Simulation summary

formula, system, method, remark, shortest edge of the pseudocubic cell [Å], middle edge of the pseudocubic cell [Å], longest edge of the pseudocubic cell [Å]
monoclinic (P21/c) HfO2 with La on 6.25% of the cation sites and W on 3.12% of the cation sites, "stress-free, one quasi-random Hf29La2WO64 cell", DFT-LDA, not checked against measurements, 5.086, 5.175, 5.235
tetragonal (P42/nmc) Hf0.5Zr0.5O2 with Gd on 6.25% of the cation sites and compensating vacancies on 1.56% of the O sites, "stress-free, one quasi-random Hf15Zr15Gd2O63 cell", DFT-LDA, not checked against measurements, 5.040, 5.057, 5.088
m-Hf0.5Zr0.5O2 (space group P21/c) with substitutional Gd at 3.12% of cation sites and F at 1.56% of anion sites, "stress-free, one quasi-random Zr16Hf15GdO63F cell", r²SCAN, not checked against measurements, 5.149, 5.213, 5.325
monoclinic (P21/c) ZrO2 with V on 12.5% of the cation sites and compensating vacancies on 3.12% of the cation sites, "stress-free, one quasi-random Zr27V4O64 cell", HSE, not checked against measurements, 5.105, 5.135, 5.363
polar orthorhombic (Pca21) Hf0.5Zr0.5O2, "clamped to the polar phase's (111) plane at -3% biaxial strain, in its own lowest orientation, one quasi-random Hf16Zr16O64 cell", DFT-LDA, not checked against measurements, 4.953, 4.963, 5.127
monoclinic (P21/c) ZrO2 with N on 3.12% of the anion sites and compensating vacancies on 1.56% of the O sites, "clamped to the polar phase's (001) plane at +2% biaxial strain, in its own lowest orientation, Zr32O61N2 cell", DFT-LDA, not checked against measurements, 5.116, 5.120, 5.312
In-doped monoclinic HfO2 (P21/c) with In on 12.5% of cation sites and charge-compensating vacancies on 3.12% of O sites, "stress-free, one quasi-random Hf28In4O62 cell", r²SCAN, not checked against measurements, 5.146, 5.172, 5.315
Sr-substituted polar orthorhombic HfO2 with Sr on 3.12% of cation sites and 1.56% of the O sites vacant to compensate it, "clamped to the polar phase's (001) plane at +3% biaxial strain, in its own lowest orientation, one quasi-random Hf31SrO63 cell", GGA-PBEsol, not checked against measurements, 4.940, 5.174, 5.397
"tetragonal (P42/nmc) phase of Hf0.5Zr0.5O2 doped with Mg on 3.12% of cation sites, with 1.56% of the O sites vacant for charge compensation", "clamped to the polar phase's (001) plane at 0% biaxial strain, in its own lowest orientation, one quasi-random Zr16Hf15MgO63 cell", DFT-LDA, not checked against measurements, 4.996, 5.009, 5.188
tetragonal (P42/nmc) Hf0.5Zr0.5O2 with Ti on 6.25% of the cation sites, "clamped to the polar phase's (001) plane at -2% biaxial strain, in its own lowest orientation, one quasi-random Hf15Zr15Ti2O64 cell", r2SCAN+rVV10, not checked against measurements, 4.918, 5.104, 5.138
Sc-doped monoclinic Hf0.5Zr0.5O2 (P21/c) with Sc on 6.25% of cation sites and charge-compensating vacancies on 1.56% of O sites, "clamped to the polar phase's (001) plane at -2% biaxial strain, in its own lowest orientation, one quasi-random Hf15Zr15Sc2O63 cell", r2SCAN+rVV10, not checked against measurements, 4.939, 5.136, 5.355
"o-HfO2 (Pca2₁, polar)", "clamped to the polar phase's (111) plane at +1% biaxial strain, in its own lowest orientation", r2SCAN+rVV10, not checked against measurements, 5.039, 5.060, 5.256
t-phase ZrO2 (space group P42/nmc) with 12.5 cation% Sc and 12.5 cation% Ta, "stress-free, one quasi-random Zr24Sc4Ta4O64 cell", GGA-PBEsol, not checked against measurements, 5.052, 5.060, 5.175
tetragonal (P42/nmc) ZrO2 doped with 6.25 at.% Ge (cation basis), "clamped to the polar phase's (001) plane at 0% biaxial strain, in its own lowest orientation, one quasi-random Zr30Ge2O64 cell", r²SCAN, not checked against measurements; the tetragonal cell has distorted in this method, 5.053, 5.085, 5.318
polar orthorhombic Hf0.5Zr0.5O2 (space group 29) with a cation-site Si fraction of 6.25%, "clamped to the polar phase's (111) plane at 0% biaxial strain, in its own lowest orientation, one quasi-random Hf15Zr15Si2O64 cell", r2SCAN+rVV10, not checked against measurements, 5.029, 5.039, 5.276
t-phase HfO2 (space group P42/nmc) with 6.25 cation% La and 6.25 cation% Ta, "clamped to the polar phase's (001) plane at 0% biaxial strain, in its own lowest orientation, one quasi-random Hf28La2Ta2O64 cell", r2SCAN+rVV10, "not checked against measurements; the tetragonal cell is distorted, and is tetragonal only on average", 5.058, 5.106, 5.255
monoclinic (P21/c) Hf0.5Zr0.5O2 with Ca on 9.38% of the cation sites and compensating vacancies on 4.69% of the O sites, "stress-free, one quasi-random Zr15Hf14Ca3O61 cell", DFT-LDA, not checked against measurements, 5.113, 5.142, 5.258
tetragonal (P42/nmc) HfO2 with Ce on 12.5% of the cation sites, "clamped to the polar phase's (111) plane at -2% biaxial strain, in its own lowest orientation, one quasi-random Hf28Ce4O64 cell", DFT-LDA, "not checked against measurements; the tetragonal cell is distorted, and is tetragonal only on average", 5.063, 5.074, 5.166
tetragonal (P42/nmc) ZrO2 with Gd on 6.25% of the cation sites and compensating vacancies on 1.56% of the O sites, "clamped to the polar phase's (001) plane at -2% biaxial strain, in its own lowest orientation, one quasi-random Zr30Gd2O63 cell", GGA-PBEsol, not checked against measurements, 4.975, 5.133, 5.157
tetragonal (P42/nmc) HfO2 with Sr on 6.25% of the cation sites and compensating vacancies on 3.12% of the O sites, "clamped to the polar phase's (111) plane at -2% biaxial strain, in its own lowest orientation, one quasi-random Hf30Sr2O62 cell", GGA-PBEsol, "not checked against measurements; the tetragonal cell is distorted, and is tetragonal only on average", 5.077, 5.083, 5.164
"titanium-doped Hf0.5Zr0.5O2, antipolar orthorhombic phase (Pbca), dopant concentration 6.25% of cation sites", "stress-free, one quasi-random Hf15Zr15Ti2O64 cell", r²SCAN, not checked against measurements, 5.006, 5.065, 5.232
"tetragonal (P42/nmc) phase of ZrO2 doped with La on 12.5% of cation sites, with 3.12% of the O sites vacant for charge compensation", "clamped to the polar phase's (001) plane at 0% biaxial strain, in its own lowest orientation, one quasi-random Zr28La4O62 cell", DFT-LDA, "not checked against measurements; the tetragonal cell is distorted, and is tetragonal only on average", 5.089, 5.094, 5.204
Al-doped antipolar orthorhombic Pbca ZrO2 with 6.25% Al on the cation sites and 1.56% charge-compensating O vacancies on the O sites, "clamped to the polar phase's (001) plane at -2% biaxial strain, in its own lowest orientation, one quasi-random Zr30Al2O63 cell", r2SCAN+rVV10, not checked against measurements, 4.943, 5.151, 5.238
m-phase Hf0.5Zr0.5O2 (P21/c) containing scandium at 6.25% and tungsten at 3.12% of all cations, "stress-free, one quasi-random Zr15Hf14Sc2WO64 cell", DFT-LDA, not checked against measurements, 5.058, 5.152, 5.219